Calculated properties

With Stillinger-Weber (force field), we obtain for Cd2HgSeTe2 (No. 156) an elastic constant C44 of 18.31 GPa, a Poisson's ratio (Voigt–Reuss–Hill average) of 0.307, a speed of sound (longitudinal, polycrystalline) of 3.317 km s⁻¹, a transverse wave speed cT in a polycrystalline solid of 1.752 km s⁻¹ and a ΘD (elastic) of 184.1 K. With PBE, we obtain for Li7BiO6 (R3) (on the lattice of Li7TaO6) a calculated lowest direct bandgap of 2.455 eV.